Computed values

Within RPBE, SmCu6In6 (Immm, #71) (remark: +0.85 eV on another face) is found to have a RPBE adsorption energy difference (COOH minus HCOO) of 1.694 eV.